Formula  Symmetry  System  Functional  E_form [eV]
La8LuSc7SbAsSe12S8Br2  P1  neutral Sc vacancy, Sc-rich  r2SCAN  4.9
Cd₁₀Ga₃O₁₆  R-3m, rhombohedral  neutral O monovacancy (VO), O-rich  r2SCAN  0.0
VFePt₂  Pmmn, orthorhombic  neutral Fe monovacancy (v_Fe), Fe-rich  r2SCAN  1.9
MgBe₈C₃N₂  P-3m1, trigonal  neutral N monovacancy (VN), N-rich  r2SCAN  6.2
Hf2Ru  P-3m1  neutral Hf vacancy, Hf-rich  PBEsol  -0.6
ScAgSi  F-43m, cubic  neutral Ag monovacancy (VAg), Ag-rich  r²SCAN+rVV10  1.6
Ba₈MgSc₃Nb₄O₂₄  Pm-3m, cubic  neutral O monovacancy (VO), O-rich  r2SCAN  -0.1
Sr12Ca4BiAs3Te10  R-3m  neutral Te vacancy, Te-rich  r²SCAN+rVV10  4.6
Mg₂GeO₄  P4₁22, tetragonal  neutral O monovacancy (VO), O-rich  r2SCAN  5.8
Rb₂CoTe₃O₁₂  P-1, triclinic  neutral O monovacancy (VO), O-rich  r²SCAN+U  1.6
InBO₃  P-62c, hexagonal  neutral O monovacancy (VO), O-rich  r2SCAN  5.5
WMoO₆  P2₁/c, monoclinic  neutral O monovacancy (VO), O-rich  r2SCAN  2.9